DFT results

| compound | symmetry | system | method | result |
|---|---|---|---|---|
| Hf2ZrS6 | C2/m, no. 12 | -1.5% biaxial strain in the (001) plane | PBE+D3(BJ) | largest S–ligand distance in the first coordination shell 2.561 Å; (001) out-of-plane strain 0.742 % |
| In2TeS | Fmmm, no. 69 | - | r²SCAN | largest S–ligand distance in the first coordination shell 2.504 Å |
| Sn4Se5S3 | Cm | +1.5% uniaxial strain along [001] | PBE+D3(BJ) | largest S–ligand distance in the first coordination shell 2.620 Å; average transverse strain -0.154 % |
| Mg2Zn2S3Se | Amm2, no. 38 | - | GGA-PBE | largest S–ligand distance in the first coordination shell 2.479 Å |
| WMo3S8 | Imm2, no. 44 | -1.2% biaxial strain in the (010) plane | PBE+D3(BJ) | largest S–ligand distance in the first coordination shell 2.398 Å; (010) out-of-plane strain 0.408 % |
| MoSTe | Cm, no. 8 | +3% uniaxial strain along [001] | PBE+D3(BJ) | largest S–ligand distance in the first coordination shell 2.424 Å; average transverse strain -0.826 % |
| Mo4SSe7 | Cm | at 2 GPa | PBE+D3(BJ) | largest S–ligand distance in the first coordination shell 2.402 Å; (V − V_0)/V_0 -3.438 % |
| ZnHgSTe | Pmm2, no. 25 | - | GGA-PBEsol | largest S–ligand distance in the first coordination shell 2.575 Å |
| W2Mo2SSe7 | Pm, no. 6 | +3% biaxial strain in the (001) plane | r2SCAN+D3(BJ) | largest S–ligand distance in the first coordination shell 2.440 Å; (001) out-of-plane strain -1.224 % |
| VFeS2F2 | Pmm2, no. 25 | - | rev-vdW-DF2 | largest S–ligand distance in the first coordination shell 2.352 Å |
| CuGaSSe | Cc, no. 9 | -0.75% biaxial strain in the (001) plane | GGA-PBE | largest S–ligand distance in the first coordination shell 2.344 Å; (001) out-of-plane strain 0.859 % |
| WTiS4 | Imma, no. 74 | at 5 GPa | r²SCAN | largest S–ligand distance in the first coordination shell 2.406 Å; (V − V_0)/V_0 -6.549 % |